First-principles data

| formula | theory | result |
|---|---|---|
| TiSi/Ge(100) contact | r2SCAN with HSE06 band edges | electron barrier 0.501 eV; hole barrier 0.151 eV |
| orthorhombic InPO4(011) on top of c-BN(110) | r2SCAN+rVV10 | work of separation 0.815 J/m²; shortest distance across 1.49 Å; interface dipole -0.0528 eV |
| Ia-3 Sc2O3(110) on P213 OsSi(110) | r2SCAN+rVV10 with HSE06 band edges | valence offset (film less substrate) -4.15 eV; conduction offset (film less substrate) 0.745 eV |
| B2 PrMg(100) on top of hexagonal WC(10-10), coincidence cell 2 | r2SCAN+rVV10 | work of separation 3.35 J/m²; shortest distance across 2.35 Å; contact potential -2.90 eV |